Zn₂Ga₃Al₇ intermetallic (#10) by r²SCAN -> average net Bader charge per Zn atom -0.19 e, average net Bader charge per Ga atom -0.76 e, average net Bader charge per Al atom 0.38 e
KGdNiO₃ (potassium gadolinium nickel oxide) (#63) by r2SCAN+U -> hole effective mass along the c axis 1.7 m_e, hole effective mass along a 30 m_e
Sn₂TeBr₂ (#166) by r2SCAN+rVV10 -> abs(CQ) for Br 28.3 MHz, highest nuclear quadrupole resonance frequency of bromine 14.1 MHz
Pd8Sb2As (C2/m) by r²SCAN -> plasma energy ħω_p 4.18 eV, rms Fermi velocity ⟨v_F²⟩^(1/2) 6.15 ×10⁵ m/s, electrical resistivity times electron MFP 18.0 ×10⁻¹⁶ Ω m², minimum unscreened plasma frequency 3.07 eV, maximum Drude plasma frequency 4.64 eV, best-axis ρλ 13.9 ×10⁻¹⁶ Ω m²
Mg₂Ti₄O₉ (magnesium titanium oxide) (#165) by r2SCAN+U -> in-plane electron effective mass m*ab 16 m_e, effective electron mass in the c direction 2.7 m_e
CsMnScS₃ (cesium manganese scandium sulfide) (#63) by r2SCAN+rVV10 -> volume per atom 25.0 Å³ per atom
Fe₂V₂O₇ (iron vanadium oxide) (#12) by r2SCAN+U -> mean Fe spin moment together with the spin it induces in its surroundings 4 μ_B
BaCaSn₃ intermetallic (#63) by r²SCAN -> plasma energy ħω_p 2.89 eV, rms Fermi velocity ⟨v_F²⟩^(1/2) 5.84 ×10⁵ m/s, electrical resistivity times electron MFP 36.2 ×10⁻¹⁶ Ω m², minimum unscreened plasma frequency 1.69 eV, maximum Drude plasma frequency 3.51 eV, best-axis ρλ 25.4 ×10⁻¹⁶ Ω m²